compound & space group & theory & result \\
\hline
gamma-uranium trioxide & No. 141 & r2SCAN shifted to the HSE06 gap+SOC & n$_∞$ 2.05; clamped-ion dielectric permittivity ε(∞) 4.20; refractive index at 589 nm 2.12; Δn (long-wavelength limit) 0.000; birefringence Δn at 589 nm 0.005; reciprocal dispersive power 20 \\
Ag$_2$MnGeS$_4$ & No. 121 & r²SCAN & bandgap pressure coefficient α$_P$ 13.5 meV/GPa; calculated volume deformation potential of the band gap a$_V$ -0.84 eV; calculated hydrostatic deformation potential of the lowest direct gap (dE/d ln V) -1.10 eV; logarithmic volume derivative of the magnetic moment 0.08; hydrostatic bulk modulus 62.0 GPa \\